DFT results

Q: What does r2SCAN give for a Ga atom (with a share of the trapped electrons; neighbours O at 1.84, 1.85 and 1.97 Å; nearest metal Ga at 2.46 Å; 1.34 Å from the defect) at an O vacancy (charge 0; the missing O was bonded to 1 In and 2 Ga; nearest metals Ga at 1.3 Å, Ga at 1.6 Å, In at 2.2 Å, In at 3.4 Å and Ga at 3.4 Å) in a-InGaZnO (In:Ga:Zn = 1:4:1) (remark: such values missed their lab check; a learned potential made the glass)?
A: The ⁷¹Ga quadrupolar coupling constant C_Q is 27.7 MHz and the quadrupolar asymmetry is 0.50.

Q: What does LAK on r2SCAN geometries give for a Ga atom (neighbours O at 1.84, 1.85 and 1.91 Å; H at 1.62 Å; nearest metal Zn at 2.69 Å; 1.62 Å from the defect) at an O vacancy holding one H (charge +1; as H on metal; the missing O was bonded to 2 Ga and 1 Zn; nearest metals Ga at 1.8 Å, Zn at 1.9 Å, Ga at 2.6 Å, Ga at 2.7 Å and Ga at 3.7 Å) in a-InGaZnO (In:Ga:Zn = 2:1:1) (remark: such values missed their lab check; a learned potential made the glass)?
A: The ⁷¹Ga quadrupolar coupling constant C_Q is 21.0 MHz and the quadrupolar asymmetry is 0.80.

Q: What does LAK on r2SCAN geometries give for a Ga atom (bonded to 5 O at 1.86 to 2.00 Å) in a-InGaZnO (In:Ga:Zn = 1:1:2) (defect-free, melt-quenched sample 3) (remark: such values missed their lab check; a learned potential made the glass; the sign means little, as η is near 1)?
A: The ⁷¹Ga quadrupolar coupling constant C_Q is -17.8 MHz.

Q: What does LAK on r2SCAN geometries give for a Ga atom (neighbours O at 1.82, 1.90, 1.99, 2.00 and 2.01 Å; nearest metal Ga at 2.89 Å; 2.43 Å from the defect) at interstitial H (charge +1; as a hydroxyl; nearest metals Ga at 2.4 Å, Ga at 2.5 Å, Ga at 2.6 Å, Ga at 2.6 Å and Ga at 2.7 Å) in amorphous Ga2O3 (remark: such values missed their lab check; a learned potential made the glass)?
A: The ⁷¹Ga quadrupolar coupling constant C_Q is -13.5 MHz and the quadrupolar asymmetry is 0.42.